{"compound": "MgScAu2Si2", "space_group": "P-6m2", "system": "(11-20) surface, 8.4 Å film", "method": "PBEsol", "surface energy [J/m2]": 1.49}
{"compound": "Sc5Pd4Al", "system": "(101) thin film, parent-cubic {510} orientation, thickness of about 10 Å, with replacement of the outermost palladium by gold", "method": "HSE06", "work function [eV]": 3.72}
{"compound": "LaIrGa3 (100) surface", "space_group": "I4mm", "system": "6.4 Å thick", "method": "SCAN+rVV10", "remark": "doubtful: it includes the strain energy of another functional's geometry", "surface energy [J/m2]": 1.46}
{"compound": "TiPtSi2", "space_group": "Pmn2_1", "system": "substitutional germanium on the silicon site (next to 4 Pt, 3 Si and 3 Ti), substituted fraction x = 1/16", "method": "r2SCAN", "substitution energy [eV]": 0.57}
{"compound": "Sr2HfPt4Ge3", "space_group": "C222", "system": "Ir substituting for Pt (site 1 of 3), 1 in 12", "method": "SevenNet-l3i5 (machine-learned potential)", "substitution energy [eV]": 0.25}
{"compound": "Pt2B", "space_group": "P6_3/mmc", "method": "BEEF-vdW", "density of states within about 0.4 eV of the Fermi level [states/eV per atom]": 0.507}
{"compound": "Y5Sc3", "space_group": "P4mm", "system": "neutral scandium monovacancy (next to 4 Sc and 8 Y), 32-atom host supercell", "method": "r2SCAN", "mean outward shift of the defect site's first shell of neighbours [Å]": 0.039, "largest shift of a host atom [Å]": 0.105}
{"compound": "Ni2AsPO8", "space_group": "Imm2", "method": "PBEsol+SOC", "net moment [μB/atom]": 0.17}
{"compound": "ordered AlP0.5As0.5", "space_group": "Pca2_1", "method": "r2SCAN", "mean electron mass [m_e]": 0.17}
{"compound": "CaCu3Sn4O12", "space_group": "Im-3", "system": "neutral Cu vacancy, 40-atom cell", "method": "r²SCAN+D3(BJ)-ATM", "net spin moment of the cell [μB]": 3, "largest spin moment on one atom [μB]": 0.678}
{"compound": "Hf4CoAg (110) surface", "space_group": "P4/mmm", "system": "8.9 Å thick", "method": "HSE06", "remark": "doubtful", "work function [eV]": 3.95}
{"compound": "LaYCu2", "space_group": "Fm-3m", "system": "substitutional nickel on the copper site, substituted fraction x = 1/16", "method": "r2SCAN", "lattice constant a [Å]": 7.112, "mean distance from the doped site to its 8 nearest neighbours [Å]": 3.032, "change in volume per atom [%]": -0.440}
{"compound": "Pb2CdSnS4", "space_group": "Pmm2", "system": "neutral Sn-on-Pb antisite (site 2 of 2), 32-atom cell", "method": "r2SCAN", "mean outward shift of the defect site's first shell of neighbours [Å]": -0.026, "largest shift of a host atom [Å]": 0.107}
{"compound": "H3CdSI3", "space_group": "P1", "system": "freestanding sheet, layer count 1", "method": "rVV10", "cleavage energy [J/m2]": 0.21}
{"compound": "LiUO3", "space_group": "R3c", "method": "LDA+U", "largest spin moment on one atom [μB]": 0.859}
{"compound": "AgNiS2", "space_group": "P63/mmc", "system": "(11-20) surface, 6.6 Å film", "method": "r2SCAN", "work function [eV]": 5.26}
{"compound": "Mo2Cr3Fe", "space_group": "R-3m", "system": "V substituting for Mo, 1 in 8", "method": "HSE06", "remark": "doubtful: the cell isn't fully relaxed", "density of states within about 0.4 eV of the Fermi level [states/eV per atom]": 0.737}
{"compound": "Ti2In5", "system": "(100) thin film, thickness ≈ 10 Å, Cd substituted for the outermost In", "method": "optB86b-vdW", "remark": "doubtful", "density of states within about 0.2 eV of the Fermi level [states/eV per atom]": 0.981}
{"compound": "chalcopyrite ZnSnAs2", "measured": "band gap 0.7 eV", "method": "HSEsol", "theoretical widest gap near the Fermi level [eV]": 0.798, "theoretical gap between filled and empty levels [eV]": 0.798}
{"compound": "Au4In2Sb (10-11) surface", "space_group": "R-3m", "system": "12.5 Å thick", "method": "r2SCAN", "density of states within about 0.2 eV of the Fermi level [states/eV per atom]": 0.378}
{"compound": "HfZrGe2O8", "space_group": "Pm", "system": "neutral antisite zirconium on the hafnium sublattice, 48-atom cell, μi = μi(pure element)", "method": "revTPSS", "remark": "doubtful: it includes the strain energy of another functional's geometry", "defect formation energy [eV]": 0.47}
{"compound": "TlCuHfS3", "space_group": "Cmcm", "system": "substitutional zirconium on the hafnium site, substituted fraction x = 1/6", "method": "SevenNet-l3i5 (machine-learned potential)", "substitution energy [eV]": 0.09}
{"compound": "Ba2Zn (110) surface", "space_group": "I4/mmm", "system": "11.5 Å thick", "method": "LDA", "density of states within about 0.2 eV of the Fermi level [states/eV per atom]": 0.949}
{"compound": "CrRu3 (0001) surface", "space_group": "P6_3/mmc", "system": "6.3 Å thick", "method": "LDA+SOC", "net moment [μB/atom]": 0.12}
{"compound": "FeRuCoNi", "space_group": "Fmmm", "method": "HSE06", "net moment [μB/atom]": 1.79}
{"compound": "IrRh2Pt", "space_group": "R-3m", "method": "r²SCAN+SOC", "density of states within about 0.2 eV of the Fermi level [states/eV per atom]": 1.240, "mean Fermi velocity [10⁵ m/s]": 4.385}
{"compound": "CsKNa10As4", "space_group": "C2/m", "method": "r2SCAN", "volume [Å³/atom]": 32.0}
{"compound": "SrMgCu10", "space_group": "Pmmm", "system": "neutral copper monovacancy (site 3 of 5), 24-atom cell, μi = μi(pure element)", "method": "r2SCAN", "defect formation energy [eV]": 0.94}
{"compound": "MgHfPtPd", "space_group": "F-43m", "system": "(110) surface, 6.8 Å film", "method": "r2SCAN", "density of states within about 0.2 eV of the Fermi level [states/eV per atom]": 0.606}
{"compound": "MgZrN2 (101) surface", "space_group": "I4_1/amd", "system": "16.0 Å thick", "method": "r2SCAN", "electron affinity [eV]": 2.92}
{"compound": "TiSiSb (100) surface", "space_group": "P4/nmm", "system": "10.8 Å thick", "method": "r²SCAN+D3(BJ)-ATM", "density of states within about 0.2 eV of the Fermi level [states/eV per atom]": 0.583}
{"compound": "K2NaSbO4", "space_group": "I-4", "system": "(100) surface, 9.2 Å film", "method": "HISS+SOC", "theoretical band gap [eV]": 5.20}